Calculated properties

Calculations on orthorhombic La₂Ba₂SbAs (Cmcm) with HSE yield an energy of formation of -1.03 eV/atom. Calculations on monoclinic In₃Al₂NAs₃Sb (Cm) with SCAN+rVV10 (remark: doubtful: it includes the strain energy of another functional's geometry) yield an energy of formation of -0.33 eV/atom. Calculations on monoclinic Mg₅CaSe₆ (C2/m) with GGA-PBEsol yield an energy of formation of -1.38 eV/atom. Calculations on orthorhombic Sn₂Gd (Cmcm) with r²SCAN yield an energy of formation of -0.61 eV/atom. With HSE, we obtain for MoPt4 (I4/mmm) (remark: doubtful: it includes the strain energy of another functional's geometry) an energy of formation of -0.23 eV/atom. Calculations on ScPdAuAg (I-4m2) with HSE (remark: doubtful: it includes the strain energy of another functional's geometry) yield an energy of formation of -0.67 eV/atom. Calculations on monoclinic GaAl₃Ge₄Se₄ (Pm) with PBEsol+D3(BJ) (remark: doubtful: it includes the strain energy of another functional's geometry) yield an energy of formation of -0.39 eV/atom. Calculations on orthorhombic SnZrTe₁₀ (Amm2) with BEEF-vdW (remark: doubtful: it includes the strain energy of another functional's geometry) yield an energy of formation of -0.18 eV/atom. With HSE, we obtain for rhombohedral Al₄AgLaGe₂ (R-3m) (remark: doubtful: it includes the strain energy of another functional's geometry) an energy of formation of -0.35 eV/atom. With vdW-DF-C09, we obtain for monoclinic Mn₂GeBr₆ (C2/m) an energy of formation of -0.99 eV/atom. With LDA, we obtain for tetragonal ordered CdSe₀.₈Te₀.₂ (I-4) (remark: doubtful: it includes the strain energy of another functional's geometry) an energy of formation of -0.48 eV/atom. Calculations on tetragonal Au₃Mn (I4/mmm) with LDA (remark: doubtful: it includes the strain energy of another functional's geometry) yield an energy of formation of 0.06 eV/atom. With GGA-PBEsol, we obtain for tetragonal ZnScLa₂ (P4mm) an energy of formation of -0.13 eV/atom. Calculations on a free-standing 2D crystal of orthorhombic ordered SnS₀.₅Se₁.₅ (Pmn2₁) (1 layer) with rev-vdW-DF2 yield an energy of formation of -0.30 eV/atom. Calculations on cubic SnZr₃O₈ (P-43m) with AM05 yield an energy of formation of -3.00 eV/atom. With SevenNet-l3i5 (machine-learned potential), we obtain for IrRh4Al5 (P4/mmm) an energy of formation of -1.08 eV/atom.